DFT results

r²SCAN+U run on K6Ni5Mn6O23 in P1 (remark: the magnetic order is undecided) finished: largest atomic moment = 2.64 μB, magnetisation = 0.32 T
r2SCAN run on CoTaGe in F-43m finished: density = 11.43 g/cm³, cohesive energy = 5.99 eV/atom
r²SCAN+rVV10 run on RhLu3O6 in P21/c finished: magnetic moment = 0.00 μB/atom
HSE06 run on Pb2Cs3F9 in R3m finished: calculated least direct gap = 2.94 eV
r2SCAN run on CsH4F5 in Fdd2 finished: density = 2.68 g/cm³, cohesive energy = 3.44 eV/atom
r2SCAN run on Mn2CaAs2 in I4/mmm finished: magnetic moment = 0.00 μB/atom
r2SCAN run on Cs4Na2TlP3 in Fmm2 finished: density = 3.92 g/cm³, energy above competing phases = 65 meV/atom, cohesive energy = 2.09 eV/atom
r²SCAN+rVV10 run on CoCuTe4 in P21/c (remark: the crystal is unstable) finished: energy given off on taking up O2 = 4.23 eV per molecule
r2SCAN run on CrZnSe2 in I-42d finished: calculated band gap = 0.00 eV
PBEsol+U+V (U and V by linear response) run on CoLaO3 in P-1, element: Co finished: largest moment of an atom by PBEsol+U+V = 2.92 μB
r2SCAN run on BiBa2F in I4/mmm finished: density = 6.11 g/cm³, energy above competing phases = 80 meV/atom, cohesive energy = 4.05 eV/atom
PBE run on ReO2 in Pa-3 finished: formation energy = -1.11 eV/atom [lab value: ReO2 (phase not stated): formation enthalpy -423 kJ/mol, or -1.46 eV/atom (298 K)]
r²SCAN+rVV10 with independent particles and HSE06's gap run on Cs3MgBr5 in I4/mcm, gap: HSE06, wavelength: 589, thickness: 500 finished: electronic permittivity by independent particles = 2.86
r2SCAN run on AlCuS2 in R3m finished: calculated band gap = 1.58 eV [lab value: AlCuS2 (I-42d): band gap 3.45 eV]
r2SCAN run on Ni2CeSi2 in I4/mmm finished: density = 6.78 g/cm³, energy above competing phases = 15 meV/atom, cohesive energy = 5.33 eV/atom, states at Fermi level = 0.74 per eV per atom
r2SCAN run on ZnLi4F6 in C2 finished: volume = 9.2 Å³/atom